First-principles data

Si3Ge (P-4m2) with Ga on 0.521% of the Si sites (1.9×10²⁰ cm⁻³) (ordered alloy, periodic array of neutral dopants, site beside 2 Si and 2 Ge, at the undoped r2SCAN lattice, site symmetry mm2, no spin-orbit coupling) was studied in r2SCAN (remark: not checked against measurements; another form is close in energy, and other methods may prefer it), where its VBM position above EF equals 0.111 eV and its distance of the Fermi level below the bottom of the conduction band equals 0.632 eV.

Within TASK on r2SCAN geometries, cadmium-doped germanium (Fd-3m) with a substitutional dopant concentration of 6.8×10²⁰ cm⁻³ (1.56 at.%) (periodic array of neutral dopants, at the undoped r2SCAN lattice, no spin-orbit coupling, conduction band edge taken at L) (remark: not checked against measurements) is found to have a rigid-band EV − EF of the undoped host at the same hole density of 0.543 eV and a DOS at the Fermi level in the rigid-band approximation (undoped host, same hole density) of 4.4e+21 per eV per cm³.

hexagonal 2H-WSe2 (P63/mmc) with Se sites 2.08% occupied by Sb (6.7×10²⁰ dopants/cm³) (bulk layered crystal, periodic array of neutral dopants, at the undoped r2SCAN+rVV10 lattice, no spin-orbit coupling) was studied in LAK on r2SCAN+rVV10 geometries (remark: not checked against measurements; the sampled k-points may miss some valleys), where its VBM position above EF equals 0.249 eV and its distance of the Fermi level below the bottom of the conduction band equals 1.400 eV.

AlAs (F-43m) with C on 1.56% of the As sites (3.4×10²⁰ cm⁻³) (periodic array of neutral dopants, at the undoped r2SCAN lattice, no spin-orbit coupling) was studied in TASK on r2SCAN geometries (remark: not checked against measurements), where its rigid-band EV − EF of the undoped host at the same hole density equals 0.091 eV and its DOS at the Fermi level in the rigid-band approximation (undoped host, same hole density) equals 5.6e+21 per eV per cm³.

Within r2SCAN, InSb (F-43m) at a substitutional Mg doping level of 9.0×10²⁰ cm⁻³ (In-site dopant fraction x = 6.25%) (periodic array of neutral dopants, at the undoped r2SCAN+rVV10 lattice, no spin-orbit coupling) (remark: not checked against measurements) is found to have a rigid-band EV − EF of the undoped host at the same hole density of 0.307 eV and a DOS at the Fermi level in the rigid-band approximation (undoped host, same hole density) of 4.8e+21 per eV per cm³.

GaSb (F-43m) at a substitutional Sn doping level of 5.5×10²⁰ cm⁻³ (Sb-site dopant fraction x = 3.12%) (periodic array of neutral dopants, at the undoped r2SCAN+rVV10 lattice, no spin-orbit coupling) was studied in r2SCAN (remark: not checked against measurements), where its distance of EF below the VB edge (undoped host, equal number of holes, jellium countercharge) equals 0.253 eV.

Within LAK on r2SCAN+rVV10 geometries, γ-InSe (R3m) with P on 2% of the Se sites (3.4×10²⁰ cm⁻³) (bulk layered crystal, periodic array of neutral dopants, site beside 3 In (in its layer's lower half, along z), at the undoped r2SCAN+rVV10 lattice, site symmetry 3m, no spin-orbit coupling) (remark: not checked against measurements; another form is close in energy, and other methods may prefer it) is found to have a VBM position above EF of 0.204 eV and a distance of the Fermi level below the bottom of the conduction band of 1.298 eV.